First-principles data

KAg2TaS4 (space group I-42m, tetragonal) by r2SCAN+rVV10 → net magnetic moment μ 0.00 μB per atom
Ta2O4TeI (space group Pm, monoclinic) by r2SCAN → net magnetic moment μ 0.00 μB per atom
MnRhO3 (space group C2) by r2SCAN+U → net magnetic moment μ 0.00 μB per atom
NaLi(BF4)2 (space group F-43m, cubic) by PBE → net magnetic moment μ 0.00 μB per atom
CaMnF4 (space group Cmc2_1, orthorhombic) by PBE → net magnetic moment μ 0.00 μB per atom
Sr2CuTaO6 (space group C2/m) by HSE06 → net magnetic moment μ 0.00 μB per atom
CaRh2Ge2 (space group I4/mmm, tetragonal) by r2SCAN → net magnetic moment μ 0.00 μB per atom
ZnI3Br (space group Fddd, orthorhombic) by PBE → net magnetic moment μ 0.00 μB per atom
Li3CrH4O (space group Cm) by r2SCAN → net magnetic moment μ 0.00 μB per atom
Ag2CrO4 (space group Fddd) by PBE → net magnetic moment μ 0.00 μB per atom
VOF (space group P4_12_12, tetragonal) by r2SCAN+U → net magnetic moment μ 0.67 μB per atom
Ac2CuTl (space group P4/mmm, tetragonal) by PBEsol → net magnetic moment μ 0.00 μB per atom
Sr8Cu3In4N5 (space group Immm, orthorhombic) by PBE → net magnetic moment μ 0.00 μB per atom
Sr2La7Fe2N9 (space group I4/mmm) by r2SCAN → net magnetic moment μ 0.00 μB per atom
ScRh2Si (space group Fm-3m) by r2SCAN → net magnetic moment μ 0.17 μB per atom
FeVF8 (space group P2_1, monoclinic) by PBE+U → net magnetic moment μ 0.00 μB per atom
VMnPd2 (space group I4/mmm, tetragonal) by r2SCAN → net magnetic moment μ 0.00 μB per atom
LiVI3 (space group R-3) by r2SCAN+rVV10 → net magnetic moment μ 0.60 μB per atom
Rh3Sn (space group P6_3/mmc, hexagonal) by PBE → net magnetic moment μ 0.00 μB per atom
Ag2BaSiTe4 (space group I222, orthorhombic) by PBE → net magnetic moment μ 0.00 μB per atom
CdTeO3 (space group Pnma, orthorhombic) by PBE → net magnetic moment μ 0.00 μB per atom
Sc2Ti3Co9Al5 (space group R3m, rhombohedral) by PBE → net magnetic moment μ 0.00 μB per atom
RbRuF6 (space group R-3m, rhombohedral) by r2SCAN → net magnetic moment μ 0.00 μB per atom
MgCO3 (space group R32, rhombohedral) by HSE06 → net magnetic moment μ 0.00 μB per atom
CsV2HS2 (space group P4/mmm, tetragonal) by r2SCAN+rVV10 → net magnetic moment μ 0.00 μB per atom
MnFeSe2 (space group Ibam, orthorhombic) by r2SCAN → net magnetic moment μ 0.25 μB per atom
AlW3N6 (space group C2/m, monoclinic) by r2SCAN → net magnetic moment μ 0.00 μB per atom
CrOCl (space group Pmmn, orthorhombic) by PBE+U (remark: the magnetic order is undecided) → net magnetic moment μ 1.00 μB per atom
CsLiSO4 (space group P21/c) by r2SCAN0 → net magnetic moment μ 0.00 μB per atom
Sr2HfTiO6 (space group P2_1, monoclinic) by r2SCAN → net magnetic moment μ 0.00 μB per atom
Li2FeO3 (space group C2/m, monoclinic) by r2SCAN → net magnetic moment μ 0.00 μB per atom
Sr2CoRhO6 (space group C2/m, monoclinic) by r2SCAN+U → net magnetic moment μ 0.60 μB per atom